* orthorhombic Ca4InO [Cmcm]: rev-vdW-DF2 calculated band gap E_g 0.00 eV
* Rb4Ca3WO8 [P63/mmc]: r²SCAN+rVV10 volume per atom 16.0 Å^3/atom
* hexagonal GeSi4C5 [P63mc]: DD-RSH-CAM with spin-orbit coupling calculated band gap E_g 3.22 eV
* triclinic PbV2O7 [P-1]: r²SCAN+U magnetic moment per atom 0.00 μB per atom